An O atom (neighbours Ga at 1.86 Å (which has 4 O), Ga at 1.90 Å (4 O), Zn at 2.05 Å (4 O), Zn at 2.10 Å (4 O)) in amorphous indium gallium zinc oxide with an atomic ratio of In:Ga:Zn = 1:3:6 (quenched sample no. 8, free of defects) was studied in HSE06 ΔSCF on r2SCAN geometries (remark: not checked against measurements; a learned potential made the glass), where its core-electron binding energy shift ΔCEBE of O 1s from the O mean in the defect-free film equals 1.36 eV. Within PBEsol ΔSCF on HSE06 geometries, an O atom (bonded to 1 B at 1.35 Å and 1 Si at 1.60 Å with an angle of 151°; bonded to the added B; 4.2 Å into the amorphous SiO2 from the interface) at a Si dangling bond (backed by three O) with B in place of the Si (charge 0; 4.1 Å into the amorphous SiO2 from the interface) in a stack of SiO₂-capped Si₀.₇₅Ge₀.₂₅(110) pseudomorphically strained to silicon (remark: atoms' shifts narrowly missed their lab check; one small model of the interface) is found to have an EB(O 1s, with defect) − EB(O 1s, same atom without defect) of 0.24 eV, an initial-state term of ΔEB(O 1s) relative to the same atom in the defect-free model of 0.15 eV and a core-hole screening contribution to the O 1s shift with respect to the same atom in the absence of the defect of 0.09 eV. An O atom (neighbours Ga at 1.92 Å (which has 4 O), Zn at 2.00 Å (4 O), Zn at 2.01 Å (4 O), Zn at 2.15 Å (4 O); 3.04 Å from the defect) at an O vacancy (charge 0; the missing O was bonded to 2 Ga and 1 Zn; nearest metals Ga at 1.7 Å, Zn at 1.9 Å, Ga at 2.9 Å, Ga at 3.0 Å and Ga at 3.6 Å) in amorphous Ga-Zn oxide (Ga:Zn = 1:1) was studied in LAK ΔSCF on r2SCAN geometries (remark: not checked against measurements; a learned potential made the glass; includes a lasting rearrangement of the glass), where its core-electron binding energy shift ΔCEBE of O 1s from the O mean in the defect-free film equals 0.33 eV. Within HSE06 ΔSCF on r2SCAN geometries, an O atom (of a hydroxyl; neighbours In at 2.15 Å (which has 3 O), In at 2.20 Å (6 O); H at 1.028 Å; 1.03 Å from the defect) at interstitial H (charge -1; as a hydroxyl; nearest metals In at 2.6 Å, In at 2.6 Å, In at 2.9 Å, In at 3.2 Å and In at 3.5 Å) in amorphous In-Ga oxide (In:Ga = 3:1) (remark: a learned potential made the glass; metals trap two of the electrons, and in HSE06 such forms are almost never as stable as charge +1; without the cell's charged background, about 0.2 eV higher per unit of positive charge) is found to have a core-electron binding energy shift ΔCEBE of O 1s from the O mean in the defect-free film of 0.55 eV. An O atom (bonded to 2 Ge at 1.75 to 1.87 Å with an angle of 106°; 2.2 Å from the defect's centre; 2.0 Å into the amorphous GeO2 from the interface) at interstitial H (charge -1; 0.1 Å into the amorphous GeO2 from the interface) in a stack of GeO2 on Ge(001) was studied in r2SCAN ΔSCF on HSE06 geometries (remark: atoms' shifts narrowly missed their lab check; one small model of the interface; includes a wider rearrangement of the stack; atoms move off their sites), where its O 1s core-level shift with respect to the mean binding energy in the interior of a-GeO₂ without the defect equals -1.77 eV. Within HSE06 ΔSCF on r2SCAN geometries, a zirconium–aluminum defect pair (Zr(La)–Al(La)) in hexagonal lanthanum oxide (charge +1, atom: O with 1 Al at 1.80 Å, 1 Zr at 2.14 Å and 2 La at 2.47 Å, 1.8 Å from the defect) (remark: such values missed their lab check) is found to have an O 1s BE shift referenced to the same crystallographic site in the pristine host of 0.93 eV and a ΔEB(O 1s) relative to the perfect-crystal O site average of 1.06 eV. Within r2SCAN ΔSCF on HSE06 geometries, an O atom (bonded to 3 Hf at 2.03 to 2.17 Å; 5.2 Å from the defect's centre; 1.1 Å into the amorphous HfO2 from the SiO2/HfO2 interface nearest the channel's upper face) at an O vacancy (charge 0; 0.1 Å into the amorphous SiO2 from the SiO2/HfO2 interface nearest the channel's upper face) in a stack of HfO₂/SiO₂/Si(001) (remark: atoms' shifts narrowly missed their lab check; one small model of the interface) is found to have an EB(O 1s, with defect) − EB(O 1s, same atom without defect) of 0.03 eV. Within r2SCAN ΔSCF, a copper–zirconium defect pair (Cuᵢ–Zr(Si)) in alpha-quartz silica (charge +1, atom: O with 1 Si at 1.63 Å, 1 Zr at 2.00 Å and 1 Cu at 2.04 Å, 2.0 Å from the defect) (remark: such values missed their lab check) is found to have an O 1s binding energy shift with respect to the pristine bulk of 0.49 eV, an initial-state O 1s binding-energy shift with respect to the pristine crystal of 1.33 eV and a final-state term of the O 1s CLS (referenced to the defect-free bulk) of -0.84 eV. An O atom (bonded to 1 Al at 1.79 Å, 1 Ga at 1.80 Å and 1 In at 2.23 Å; 2.4 Å from the defect's centre; 0.4 Å into the amorphous InGaZnO4 from the interface) at an O vacancy (charge +2; 0.2 Å into the amorphous InGaZnO4 from the interface) in a stack of amorphous Al2O3 on amorphous InGaZnO4 was studied in PBEsol ΔSCF on HSE06 geometries (remark: atoms' shifts narrowly missed their lab check; one small model of the interface; includes a wider rearrangement of the stack; not converged with the cell's size), where its EB(O 1s, with defect) − EB(O 1s, same atom without defect) equals 0.78 eV and its initial-state term of ΔEB(O 1s) relative to the same atom in the defect-free model equals 0.60 eV. An O atom (neighbours Zn at 1.94 Å (which has 4 O), Zn at 2.00 Å (4 O), In at 2.14 Å (5 O), Zn at 2.18 Å (4 O); 2.32 Å from the defect) at an O vacancy holding two H (charge 0; as two H on metals; the missing O was bonded to 3 In and 1 Zn; nearest metals In at 2.0 Å, Zn at 2.3 Å, In at 2.5 Å, In at 2.5 Å and Zn at 2.6 Å) in amorphous indium gallium zinc oxide with an atomic ratio of In:Ga:Zn = 2:1:3 was studied in HSE06 ΔSCF on r2SCAN geometries (remark: not checked against measurements; a learned potential made the glass), where its core-electron binding energy shift ΔCEBE of O 1s from the O mean in the defect-free film equals -0.43 eV. An O atom (bonded to O, and to Pt of the surface) of intact adsorbed O2 on clean Pt(111) surface (0.94 nm⁻² coverage) was studied in RPBE ΔSCF on r2SCAN+rVV10 geometries (remark: not checked against measurements), where its shift in O 1s core ionisation energy (binding energy plus adsorbate-free surface work function) relative to oxygen attached to 2 H in H₂O gas equals -3.72 eV. An O atom (bonded to 1 Si at 1.61 Å, 1 Zr at 2.16 Å and 1 Hf at 2.60 Å; 3.0 Å from the defect's centre; 0.3 Å into the amorphous SiO2 from the interface) at an O vacancy with added Cl (charge -1; 0.6 Å into the orthorhombic Hf0.5Zr0.5O2 from the interface) in a stack of orthorhombic Hf0.5Zr0.5O2(100) on amorphous SiO2 was studied in HSE06 ΔSCF (remark: atoms' shifts narrowly missed their lab check; one small model of the interface; the alloy is an ordered stand-in; includes this model's interface dipole), where its oxygen 1s binding-energy shift relative to the mean line inside defect-free orthorhombic Hf₀.₅Zr₀.₅O₂ equals 0.17 eV. An O atom (bonded to 1 H at 0.96 Å and 3 Hf at 2.12 to 2.73 Å; bonded to the added H; 1.6 Å into the amorphous HfO2 from the interface) at interstitial H (charge +1; 0.7 Å into the amorphous HfO2 from the interface) in a stack of amorphous HfO₂/amorphous In₃GaZn₂O₈ heterostructure was studied in r2SCAN ΔSCF on HSE06 geometries (remark: atoms' shifts narrowly missed their lab check; one small model of the interface), where its EB(O 1s, with defect) − EB(O 1s, same atom without defect) equals 2.36 eV. An O atom (neighbours Zn at 1.92 Å (which has 4 O), Zn at 1.94 Å (4 O), Zn at 1.99 Å (4 O), Zn at 2.03 Å (4 O)) in amorphous gallium-zinc oxide (1:5 Ga:Zn) (quenched sample no. 6, free of defects) was studied in LAK ΔSCF on r2SCAN geometries (remark: not checked against measurements; a learned potential made the glass), where its core-electron binding energy shift ΔCEBE of O 1s from the O mean in the defect-free film equals 0.39 eV. Within LAK ΔSCF on r2SCAN geometries, an O atom (bonded to 1 Ti at 1.92 Å and 2 Zr at 2.00 to 2.06 Å; 2.5 Å from the defect's centre; 1.9 Å into the orthorhombic Hf0.5Zr0.5O2 from the electrode's outer plane that the polarization points away from) at interstitial N (1.4 Å outside the electrode's outer plane that the polarization points away from) in a stack of TiN(111)/o-Hf₀.₅Zr₀.₅O₂/TiN(111) heterostructure with extra O at an areal density of 5.6 nm⁻² (remark: atoms' shifts narrowly missed their lab check; one small model of the interface; the oxide has a head-to-head domain wall; includes a wider rearrangement of the stack; atoms move off their sites; the shift's zero is unsure by a few tenths of an eV) is found to have an O 1s core-level shift vs. the average line 3–5.5 Å from the metal in pristine orthorhombic Hf₀.₅Zr₀.₅O₂ of -1.72 eV. Within r2SCAN ΔSCF on HSE06+D3(BJ) geometries, an O atom (bonded to 3 Hf at 2.14 to 2.23 Å; 5.1 Å from the defect's centre; 2.8 Å into the amorphous HfO2 from the interface) at interstitial H (charge -1; 1.2 Å into the amorphous HfO2 from the interface) in a stack of amorphous HfO2 on monolayer WSe2 (remark: atoms' shifts narrowly missed their lab check; one small model of the interface) is found to have an EB(O 1s, with defect) − EB(O 1s, same atom without defect) of -0.23 eV. Within PBEsol ΔSCF on r2SCAN+rVV10 geometries, an O atom (in CH3O; bonded to C, and to Ti of the surface) of the adsorbed product of the step MeOH → OMe* + H* (MeOH dissociates at a bond to H) on clean rutile-TiO₂(110) slab (0.87 nm⁻² coverage) (remark: not checked against measurements; the product may have lower forms) is found to have a ΔBE(O 1s) vs. O bonded to H and C in MeOH(g) of -2.08 eV. Within r2SCAN ΔSCF on HSE06 geometries, an O atom (bonded to 1 H at 1.00 Å, 1 Al at 1.91 Å and 2 Zn at 2.02 Å; bonded to the added H; 0.5 Å into the amorphous InGaZn4O7 from the interface) at W on Zn's site with added H (charge +5; 1.9 Å into the amorphous InGaZn4O7 from the interface) in a stack of amorphous Al₂O₃/amorphous InGaZn₄O₇ heterostructure (remark: atoms' shifts narrowly missed their lab check; one small model of the interface; includes a wider rearrangement of the stack; an unsure alignment) is found to have an EB(O 1s, with defect) − EB(O 1s, same atom without defect) of 1.81 eV. Within HSE06 ΔSCF, an O atom (bonded to 3 Al at 1.72 to 1.91 Å; 4.0 Å from the defect's centre; 3.4 Å into the amorphous Al2O3 from the interface at the N face (000-1) of GaN) at interstitial H (charge -1; 5.2 Å into the amorphous Al2O3 from the interface at the Ga face (0001) of GaN) in a stack of Al₂O₃/GaN(0001) (remark: atoms' shifts narrowly missed their lab check; one small model of the interface; the glass has partly ordered; atoms move off their sites) is found to have an O 1s core-level shift with respect to the mean binding energy in the interior of a-Al₂O₃ without the defect of -1.00 eV. An O atom (bonded to 2 Al at 1.67 to 1.68 Å with an angle of 159°; 2.4 Å into the amorphous Al2O3 from the interface) in a stack of o-HfO₂(100)/a-Al₂O₃ heterostructure was studied in PBEsol ΔSCF on HSE06 geometries (remark: atoms' shifts narrowly missed their lab check; one small model of the interface), where its O 1s XPS peak shift towards higher binding energy from the average position inside the amorphous Al₂O₃ equals -1.16 eV, its O 1s binding-energy shift in the initial-state approximation, referenced to the mean line inside the amorphous Al₂O₃ layer equals -1.06 eV and its core-hole screening contribution to the O 1s shift with respect to the average line in the interior of the amorphous Al₂O₃ equals -0.10 eV. Within PBEsol ΔSCF on r2SCAN geometries, Y on Hf's site next to a vacancy of O in HfZrO4 [Pc] (polar orthorhombic phase, Hf and Zr in alternate (001) planes, charge -1, on the O site with 2 Hf at 2.12 to 2.24 Å and 2 Zr at 2.15 to 2.26 Å, atom: O with 1 Zr at 2.05 Å, 1 Hf at 2.07 Å and 1 Y at 2.17 Å, 2.2 Å from the defect) (remark: such values missed their lab check) is found to have an O 1s BE shift referenced to the same crystallographic site in the pristine host of -0.41 eV and a ΔEB(O 1s) relative to the perfect-crystal O site average of -0.64 eV. Within LAK ΔSCF on r2SCAN geometries, an O atom (neighbours Ga at 1.90 Å (which has 5 O), Zn at 1.99 Å (3 O), In at 2.20 Å (5 O), In at 2.22 Å (5 O); 2.56 Å from the defect) at interstitial H (charge -1; as H on metal; nearest metals Zn at 1.8 Å, In at 1.9 Å, Ga at 2.9 Å, Zn at 2.9 Å and In at 3.1 Å) in amorphous indium gallium zinc oxide with an atomic ratio of In:Ga:Zn = 1:4:1 (remark: not checked against measurements; a learned potential made the glass; usually not the lowest form at this charge; without the cell's charged background, about 0.2 eV higher per unit of positive charge) is found to have a core-electron binding energy shift ΔCEBE of O 1s from the O mean in the defect-free film of -0.71 eV. Within r2SCAN ΔSCF on HSE06 geometries, an O atom (bonded to 2 Si at 1.63 to 1.64 Å with an angle of 129°; 2.7 Å from the defect's centre; 0.5 Å into the amorphous SiO2 from the interface) at N on C's site with added H (charge 0; 2.1 Å into the 4H-SiC from the interface) in a stack of SiO₂-covered 4H-SiC(112̄0) (remark: atoms' shifts narrowly missed their lab check; one small model of the interface) is found to have an O 1s core-level shift with respect to the mean binding energy in the interior of a-SiO₂ without the defect of -0.55 eV. Magnesium-site gold (Au(Mg)) in MgO (magnesium oxide) (charge -1, atom: O with 5 Mg at 1.93 to 2.11 Å and 1 Au at 2.35 Å, 2.3 Å from the defect) was studied in r2SCAN ΔSCF (remark: such values missed their lab check), where its O 1s binding energy shift with respect to the pristine bulk equals -1.12 eV, its initial-state O 1s binding-energy shift with respect to the pristine crystal equals -0.64 eV and its final-state term of the O 1s CLS (referenced to the defect-free bulk) equals -0.48 eV.